* orthorhombic Hf0.5Zr0.5O2(100) film on an amorphous SiO2 substrate, Hf atom (bonded to 7 O at 2.02 to 2.50 Å and 1 Cl at 2.52 Å; bonded to the added Cl; 0.7 Å into the orthorhombic Hf0.5Zr0.5O2 from the interface) at an O vacancy with added Cl (charge +1; 0.6 Å into the orthorhombic Hf0.5Zr0.5O2 from the interface) in a stack: HSE06 ΔSCF (remark: atoms' shifts narrowly missed their lab check; one small model of the interface; the alloy is an ordered stand-in; the frozen core made Hf's shifts 21% too large in test molecules) core-level Hf 4f binding-energy shift (relative to the mean line inside the orthorhombic Hf0.5Zr0.5O2 without the defect) 0.91 eV
* monoclinic HfO2(001) on amorphous SiO2, Hf atom (bonded to 6 O at 1.97 to 2.19 Å; 2.7 Å from the defect's centre; 1.7 Å into the monoclinic HfO2 from the interface) at interstitial H (charge +1; 0.2 Å into the monoclinic HfO2 from the interface) in a stack: PBEsol ΔSCF on HSE06 geometries (remark: atoms' shifts narrowly missed their lab check; one small model of the interface; the frozen core made Hf's shifts 21% too large in test molecules) core-level Hf 4f binding-energy shift (relative to the same atom without the defect) 0.71 eV, initial-state part of the Hf 4f shift (relative to the same atom without the defect) 0.72 eV, final-state (screening) part of the Hf 4f shift (relative to the same atom without the defect) -0.01 eV
* HfO2/SiO2/Si0.75Ge0.25(001) (channel strained to Si), Hf atom (bonded to 5 O at 1.89 to 2.19 Å; 2.8 Å into the amorphous HfO2 from the SiO2/HfO2 interface nearest the channel's lower face) in a stack: PBEsol ΔSCF on HSE06 geometries (remark: atoms' shifts narrowly missed their lab check; one small model of the interface; the alloy is an ordered stand-in; a final state kept from drawing electrons into an empty level; the frozen core made Hf's shifts 21% too large in test molecules) core-level Hf 4f binding-energy shift (relative to the mean line inside the amorphous HfO2) -0.05 eV, initial-state part of the Hf 4f shift (relative to the mean line inside the amorphous HfO2) -0.17 eV, final-state (screening) part of the Hf 4f shift (relative to the mean line inside the amorphous HfO2) 0.12 eV
* wurtzite aluminum nitride, B_Al–Hf_Al pair, charge +1, atom: Hf with 5 N at 2.02 to 2.87 Å, part of the defect: r²SCAN ΔSCF (remark: such values missed their lab check, which had only other elements; the frozen core may make Hf's shifts 10 to 20% too large) core-level Hf 4f binding-energy shift (relative to Hf on Al's site at charge +1) -0.02 eV, initial-state part of the Hf 4f shift (relative to Hf on Al's site at charge +1) 0.00 eV, final-state (screening) part of the Hf 4f shift (relative to Hf on Al's site at charge +1) -0.02 eV